Mg5Te6Zn (space group No. 157)
functional: HSE06
remark: doubtful: it includes the strain energy of another functional's geometry
energy of mixing from ZnTe and MgTe in the P63mc structure: 5.455 meV/atom

SrCuSi (space group P63/mmc)
functional: M06-SX
density of states within about 0.2 eV of the Fermi level: 0.295 states/eV per atom

GdGe2MgPt (space group No. 119)
functional: r2SCAN
magnetic moment: 1.4 μB per atom

CaCu2SiTe4 (space group No. 121)
functional: HSEsol
remark: doubtful: the cell is unstable against strain in DFT
shear modulus (Hill average): 9.63 GPa
Young's modulus (Hill average): 27.02 GPa
elastic constant C11: 69.28 GPa
elastic constant C12: 50.11 GPa
elastic constant C13: 41.53 GPa
elastic constant C33: 43.52 GPa

K2CdGeSe4 (space group I-4)
functional: SevenNet-0+D3(BJ) (machine-learned potential)
remark: without LO-TO splitting
highest zone-center phonon: 259 cm⁻¹

orthorhombic BCr
functional: r2SCAN
remark: without LO-TO splitting
highest zone-center phonon: 836 cm⁻¹

La3S3Sc2Se3Y (space group No. 8), on the lattice of La3YLu2Se3S3
functional: HSE06
density of states within about 0.4 eV of the Fermi level: 0.370 states/eV per atom

MAX-phase AlNTi2
functional: HSEsol
calculated band gap: 0.0 eV
observed: band gap = 0 eV (MAX phase, a metal, no gap)